Ba2As2TeO9 (P-1) by r2SCAN -> nearest neighbours (As–O) 1.65 Å, nearest neighbours (Te–O) 1.93 Å, nearest neighbours (Ba–O) 2.67 Å
Ag2CaGeSi (I4mm, #107) by r2SCAN -> nearest neighbours (Ge–Si) 2.33 Å, nearest neighbours (Ag–Si) 2.58 Å, nearest neighbours (Ca–Ge) 3.24 Å
sodium silver chloride Na6AgCl8 (Fm-3m, #225) by r2SCAN -> nearest neighbours (Ag–Cl) 2.63 Å, nearest neighbours (Na–Cl) 2.79 Å
La-Ag-In compound La6AgIn2 (P-62m, #189) by r2SCAN -> nearest neighbours (La–Ag) 3.14 Å, nearest neighbours (La–In) 3.46 Å
nickel palladium silicide Ni2PdSi4 (R-3m, #166) by r2SCAN -> nearest neighbours (Ni–Si) 2.26 Å, nearest neighbours (Ni–Pd) 2.52 Å
Sc2Mn12GaGe11 (P-6m2) by r2SCAN -> nearest neighbours (Mn–Ge) 2.50 Å, nearest neighbours (Mn–Ga) 2.54 Å, nearest neighbours (Ge–Ge) 2.61 Å, nearest neighbours (Sc–Ge) 2.75 Å
CoPt2S4 (Imma) by r2SCAN -> nearest neighbours (Co–S) 2.26 Å, nearest neighbours (Pt–S) 2.31 Å
Mg-Pd-Zn compound Mg2PdZn2 (C2/c, #15) by r2SCAN -> nearest neighbours (Pd–Zn) 2.59 Å, nearest neighbours (Mg–Zn) 2.75 Å
barium silver plutonium sulfide Ba2AgPuS5 (Cmc21, #36) by r2SCAN+rVV10 -> nearest neighbours (Ag–S) 2.42 Å, nearest neighbours (Pu–S) 2.62 Å, nearest neighbours (Ba–S) 3.08 Å
InF (Pnma) by r2SCAN+rVV10 -> nearest neighbours (In–F) 2.23 Å
GeN2PTi4 (P-6m2, #187) by r2SCAN -> nearest neighbours (Ti–N) 2.10 Å, nearest neighbours (Ti–P) 2.48 Å, nearest neighbours (Ti–Ge) 2.71 Å
Pt-Cu-Al compound PtCuAl3 (P21/m, #11) by r2SCAN -> nearest neighbours (Cu–Al) 2.49 Å, nearest neighbours (Pt–Al) 2.51 Å
ScCmO4 (P4/mmm, #123) by r2SCAN -> nearest neighbours (Sc–O) 2.23 Å, nearest neighbours (Cm–O) 2.27 Å
C6H9N3O2 (P212121, #19) by r2SCAN+rVV10 -> nearest neighbours (H–N) 1.03 Å, nearest neighbours (C–H) 1.08 Å, nearest neighbours (C–O) 1.25 Å, nearest neighbours (C–N) 1.32 Å, nearest neighbours (C–C) 1.37 Å
Ni-Sn compound Ni7Sn (Fm-3m, #225) by r2SCAN -> nearest neighbours (Ni–Ni) 2.54 Å, nearest neighbours (Ni–Sn) 2.54 Å
Hf-Au-Zn compound HfAu2Zn8 (Immm, #71) by r2SCAN -> nearest neighbours (Zn–Zn) 2.57 Å, nearest neighbours (Au–Zn) 2.67 Å, nearest neighbours (Hf–Zn) 2.75 Å
CsSeTeTl2 (P21/m, #11) by r2SCAN+rVV10 -> nearest neighbours (Tl–Se) 2.79 Å, nearest neighbours (Tl–Te) 3.03 Å, nearest neighbours (Cs–Se) 3.64 Å
Ho-Co-Bi compound Ho5Co2Bi (I4/mcm, #140) by r2SCAN -> nearest neighbours (Ho–Co) 2.84 Å, nearest neighbours (Ho–Bi) 3.29 Å
CsOSe2Ti2 (P4/mmm, #123) by r2SCAN -> nearest neighbours (Ti–O) 2.05 Å, nearest neighbours (Ti–Se) 2.69 Å, nearest neighbours (Cs–Se) 3.68 Å
yttrium copper silicide Y2CuSi3 (Imm2, #44) by r2SCAN -> nearest neighbours (Cu–Si) 2.26 Å, nearest neighbours (Si–Si) 2.32 Å, nearest neighbours (Y–Si) 3.02 Å, nearest neighbours (Y–Cu) 3.04 Å
Ba-Rh-Al compound BaRhAl9 (P63/mmc, #194) by r2SCAN -> nearest neighbours (Rh–Al) 2.53 Å, nearest neighbours (Ba–Al) 3.41 Å
Pd5Pt (C2/m) by r2SCAN -> nearest neighbours (Pd–Pd) 2.75 Å, nearest neighbours (Pd–Pt) 2.76 Å
ZnGeF6 (Fm-3m) by r2SCAN -> nearest neighbours (Ge–F) 1.80 Å, nearest neighbours (Zn–F) 2.01 Å
barium iron tungsten oxide Ba2FeWO6 (R-3m, #166) by r2SCAN+U -> nearest neighbours (W–O) 1.92 Å, nearest neighbours (Fe–O) 2.05 Å, nearest neighbours (Ba–O) 2.82 Å
Hf-Nb compound HfNb15 (Pm-3m, #221) by r2SCAN -> nearest neighbours (Nb–Nb) 2.83 Å, nearest neighbours (Hf–Nb) 2.91 Å
Eu2CuTe4 (P-4m2) by r2SCAN+rVV10 -> nearest neighbours (Cu–Te) 2.62 Å, nearest neighbours (Te–Te) 3.15 Å, nearest neighbours (Eu–Cu) 3.24 Å
C16H28Mg3N2O24 (P-1, #2) by r2SCAN+rVV10 -> nearest neighbours (H–O) 0.97 Å, nearest neighbours (H–C) 1.08 Å, nearest neighbours (C–O) 1.25 Å, nearest neighbours (N–C) 1.33 Å, nearest neighbours (C–C) 1.39 Å, nearest neighbours (Mg–O) 2.03 Å
cesium potassium indium phosphide CsK2InP2 (Ibam, #72) by r2SCAN+rVV10 -> nearest neighbours (In–P) 2.64 Å, nearest neighbours (K–P) 3.22 Å, nearest neighbours (Cs–Cs) 3.49 Å
Ti-Fe-Ga compound TiFe6Ga (P4/mmm, #123) by r2SCAN -> nearest neighbours (Fe–Fe) 2.51 Å, nearest neighbours (Fe–Ga) 2.51 Å, nearest neighbours (Ti–Fe) 2.51 Å
Fe-Co compound Fe2Co13 (P-1, #2) by r2SCAN -> nearest neighbours (Co–Co) 2.45 Å, nearest neighbours (Fe–Co) 2.47 Å
neodymium gold silicide NdAu2Si2 (I4/mmm, #139) by r2SCAN -> nearest neighbours (Si–Si) 2.34 Å, nearest neighbours (Au–Si) 2.56 Å, nearest neighbours (Nd–Si) 3.26 Å
Mg-Ag-Ga compound Mg2Ag6Ga3 (P-1, #2) by r2SCAN -> nearest neighbours (Ag–Ga) 2.63 Å, nearest neighbours (Mg–Ag) 2.84 Å